Simulation summary

## trigonal Cs2RbSn3I9 (P-3m1)
PBE results
remark: doubtful: the cell and its end members may not have kept one structure
ΔE_mix vs. Pm-3m CsSnI3 and Pm-3m RbSnI3: -0.006 meV/atom